formula; space group; case; theory; E_vac − EF [eV]
Zr3CN2(10-10) surface; P-3m1; 11.3 Å film; DFT-PBEsol; 3.56
ScVAlAs; Pmn21; (100) surface, 7.5 Å film; DFT-PBEsol; 3.81